With HSE06 ΔSCF on r2SCAN+rVV10 geometries, we obtain for a Cl atom (in Cl2P; bonded to P) of reacted PCl3 (split into Cl2P (on Hf and O) and Cl (on Hf)) on hydroxylated (1̄11) surface of monoclinic HfO₂ with 2.3 terminal and 2.3 bridging OH groups per nm² (coverage 0.76 per nm²) (remark: its lab check passed, but had no case like this; other products may be lower) an E_B(Cl 2p3/2) (adsorbate-free surface E_vac = 0, calibrated to one experimental line) of 204.36 eV.
Calculations on a Cl atom (in Cl3Ta; bonded to Ta) of reacted TaCl5 (split into Cl3Ta (on Ta) and 2 × Cl (on Ta)) on bare Ta(110) (coverage 0.81 per nm²) with PBEsol ΔSCF on r2SCAN+rVV10 geometries (remark: its lab check passed, but had no case like this; other products may be lower) yield a binding energy of the Cl 2p3/2 photoemission line (zero at the Fermi level, calibrated using one measured line) of 198.66 eV.
Calculations on a Cl atom (in Cl2MoO2; bonded to Mo; one of 2 alike) of reacted MoO2Cl2 (split into Cl2MoO (on O) and O (on Si)) on OH-terminated Si(111) (one OH per surface Si atom) (coverage 0.87 per nm²) with r2SCAN ΔSCF on r2SCAN+rVV10 geometries (remark: its lab check passed, but had no case like this; an idealized termination; other products may be lower) yield an E_B(Cl 2p3/2) (adsorbate-free surface E_vac = 0, calibrated to one experimental line) of 202.21 eV.
Calculations on a Cl atom (in CH3AlCl; bonded to Al, and to Cu of the surface) of reacted AlMe2Cl (split into CH3AlCl (on Cu and O) and CH3O (with O from the slab, with no bond to the surface)) on bare Cu2O(111) (coverage 0.81 per nm²) with HSE06 ΔSCF on r2SCAN+rVV10 geometries (remark: its lab check passed, but had no case like this; another termination may be more stable; the surface is metastable, as it has a lower form; other products may be lower) yield an E_B(Cl 2p3/2) (adsorbate-free surface E_vac = 0, calibrated to one experimental line) of 204.92 eV.